Measurements on unstrained La2O3 (hexagonal, P-3m1) find a = 3.945, c = 6.151 Å and a density of 6.51 g/cm³ (X-ray).
Task: estimate the DFT (r2SCAN) result for hexagonal La2O3 [P-3m1] (-0.8% biaxial strain in the (0001) plane).
Answer: unit-cell edge length a 3.900 angstrom, unit-cell edge length c 6.182 angstrom, mass density 6.646 g/cc, average nearest-neighbour interatomic distance 2.423 angstrom, minimum first-shell distance around La 2.350 angstrom and first-shell La bond distance (max.) 2.718 angstrom